Calculated properties

The (0 0 1) face of InY2N [No. 63] (4.8-Å-thick slab) was studied in r2SCAN meta-GGA, where its density of states within about 0.2 eV of the Fermi level equals 0.542 states/eV per atom.
Tantalum incorporated on the vanadium sublattice in FeVTi2 [No. 123] (1-in-8 replacement) was studied in OFR2, where its density of states within about 0.4 eV of the Fermi level equals 0.997 states/eV per atom.